DFT results

compound, space group, case, theory, remark, result
Hf2CuAs4, No. 115, "neutral Cu vacancy, 28-atom host supercell", DFT (PBEsol), -, density of states within about 0.4 eV of the Fermi energy 0.251 states/eV per atom
BaCaCoN2, No. 12, -, AM05, -, density of states within about 0.4 eV of the Fermi energy 0.591 states/eV per atom; spin polarisation of the electronic states near the Fermi level -36.25 %; maximum local spin moment 0.741 μB
Ru4Pt, P63/mmc, "Pd substituting for Pt, 12.5% Pd", hybrid DFT (HSE06), "doubtful: differences from other cells or methods may come from unequal k-meshes, smearings or other settings", density of states within about 0.4 eV of the Fermi energy 0.727 states/eV per atom
CuFe2S3, No. 62, "Cl-for-S substitution (next to 2 Cu and 2 Fe), on 1 of 12 sublattice sites", PBEsol+SOC, "doubtful: the run may have ended in a false, metastable or unconverged electronic or spin state", density of states within about 0.4 eV of the Fermi energy 0.716 states/eV per atom
ZrNbTe4, No. 12, "neutral Te-on-Nb antisite, 36-atom host supercell", HSE06+D3(BJ), -, density of states within about 0.4 eV of the Fermi energy 0.372 states/eV per atom
PtCu6Zn, No. 123, -, vdW-DF-C09, -, density of states within about 0.4 eV of the Fermi energy 0.286 states/eV per atom
MgHfZn11, No. 2, "Al-for-Zn substitution (next to 10 Zn), on 1 of 22 sublattice sites", DFT (r2SCAN), -, density of states within about 0.4 eV of the Fermi energy 0.216 states/eV per atom
YSc2S3, No. 164, "neutral Y vacancy, 24-atom host supercell", hybrid DFT (HSE06), -, density of states within about 0.4 eV of the Fermi energy 0.365 states/eV per atom
AlB2-type TaB2, -, -, DFT (LDA), -, density of states within about 0.4 eV of the Fermi energy 0.311 states/eV per atom
Ti2InN, P63/mmc, "Fe substituting for Ti, 1 in 16", DFT (PBEsol), -, density of states within about 0.4 eV of the Fermi energy 0.543 states/eV per atom; spin polarisation of the electronic states near the Fermi level -5.24 %; net spin magnetisation per cell 2.596 μB; maximum local spin moment 2.181 μB
V4Cr2Mn3, No. 164, "neutral vanadium vacancy (next to 3 Cr, 7 Mn and 4 V), 36-atom host supercell", DFT (PBEsol), -, density of states within about 0.4 eV of the Fermi energy 0.748 states/eV per atom
ScGe, No. 62, "Pb-for-Ge substitution, Pb doping level: 25%", optB88-vdW, -, density of states within about 0.4 eV of the Fermi energy 0.572 states/eV per atom
Ca3RhZn3, P-1, "La substituting for Ca (8-fold site), 1 in 12", HISS, -, density of states within about 0.4 eV of the Fermi energy 0.471 states/eV per atom
TaNb2W4Mo, Pmmm, "Ti substituting for Nb, 1 in 8", DFT (r2SCAN), -, density of states within about 0.4 eV of the Fermi energy 0.577 states/eV per atom
SrRu2GeP, I4mm, -, r2SCAN+D3(BJ)-ATM, -, density of states within about 0.4 eV of the Fermi energy 0.433 states/eV per atom
RhBiS2, No. 166, "neutral Bi-on-S antisite, 28-atom host supercell", DFT (r2SCAN), doubtful, density of states within about 0.4 eV of the Fermi energy 0.337 states/eV per atom